Computed values

3C-SiC (biaxially strained by +1.5% in the (001) plane) was studied in GW (G₀W₀@LDA), where its theoretical smallest direct gap equals 5.633 eV. Experiment gives unstrained SiC (3C, F-43m) a smallest direct gap of 6.0 eV (298 K).
BaHCl (P63/mmc) was studied in PW91, where its theoretical smallest direct gap equals 3.491 eV.
Within EAM (force field), Fe4Co3Pd (Cmmm) is found to have a lowest optical phonon at the zone centre (negative if imaginary) of 120.0 cm⁻¹.
TiSiO4 (F-43m) was studied in AM05 (remark: doubtful), where its hole mass (harmonic mean over directions) equals 1.628 m_e.
Within WC, a two-dimensional structure of W2Se3S is found to have an ionization potential of 5.40 eV.
NaNbN2 (R-3m) was studied in DFT-PBEsol (remark: without LO-TO splitting), where its top optical phonon equals 649 cm⁻¹.
Within GW (G₀W₀@PBE), Ga3AlN4 (P3m1) is found to have a theoretical band gap of 3.36 eV. In the lab, Al0.25Ga0.75N (alloy) shows an optical gap of 4.2 eV (film, nanostructure, 10 K, approximate absorption edge, waveguide layer in GaN quantum dot heterostructure, photoluminescence excitation).
PtCo6CuAl8 (Pmmm) was studied in DFT-PBE, where its theoretical band gap equals 0.00 eV.
Sc4Mn7Al (P-3m1) (uniaxial [11-20] strain of -1%) was studied in DFT-PBEsol, where its volume equals 13.7 Å³ per atom.
Within LDA+SOC, MgSnSb2 (R3m) is found to have a mean Fermi velocity of 3.624 10⁵ m/s.
SnAsBr (P3m1) was studied in r²SCAN+D3(BJ), where its volume equals 28.5 Å³ per atom.
Within PET-MAD-S 1.6 (machine-learned potential), GeSi5C5Sn (Pm) (-2% biaxial strain in the (001) plane) is found to have a volume of 12.1 Å³ per atom.